ZrTiW4Mo6 in C2/m
functional: PET-OMat-S (machine-learned potential)
lowest ω_opt(Γ) (< 0 if imaginary): 112.9 1/cm

RhNbO4 in I4_1md
functional: PET-MAD-S 1.6 (machine-learned potential)
κ_l,avg (300 K): 8.586 W/mK
κ_lat ⊥ c at 300 K: 8.228 W/mK
c-axis phonon thermal conductivity κ_ph at T = 300 K: 9.301 W/mK
average lattice thermal conductivity of the isotopically pure crystal at 300 K: 8.590 W/mK